First-principles data

Fe2O3 (space group Pna21), at 300 K
functional: r²SCAN+U
100 × F$_{cubic}$/F$_{harmonic}$ at classical thermal displacements: 16
percent 4-phonon contribution to τ⁻¹ of heat-carrying phonons: 18
tunnelling contribution as a percentage of thermal conductivity: 21

BaGe$_2$P$_2$ (space group P4$_2$mc), hole-type charge carriers
functional: r²SCAN+SOC
remark: The undoped crystal's own electrons and holes change the coefficient by 10 μV/K or more up to 10¹⁸ per cm³ at 900 K, and the second set's often at heavier doping and lower temperature too. Those values hang on the gap, and on giving electrons and holes the same relaxation time. r2SCAN usually makes a gap too narrow. HSE06 gives these bands a gap of 1.25 eV
thermopower S with 1e+18 carriers/cm³ at 300 K: 361 uV/K
thermopower S with 1e+19 carriers/cm³ at 300 K: 176 uV/K
thermopower S with 1e+20 carriers/cm³ at 300 K: 55 uV/K
thermopower S with 1e+21 carriers/cm³ at 300 K: 40 uV/K

K$_2$Li$_{14}$Zr$_3$O$_{14}$ (space group Immm), at 300 K
functional: r2SCAN meta-GGA
phonon frequency below which 50% of the heat is carried for a grain size of 100 nm: 70 cm^-1
phonon frequency below which 90% of the heat is carried for a grain size of 100 nm: 322 cm^-1

ErCo2B2 (space group I4/mmm, #139)
functional: r2SCAN meta-GGA
superconducting Tc at mu* = 0.10 in the absence of 4f moments: 0.00 K
superconducting Tc at mu* = 0.16 in the absence of 4f moments: 0.00 K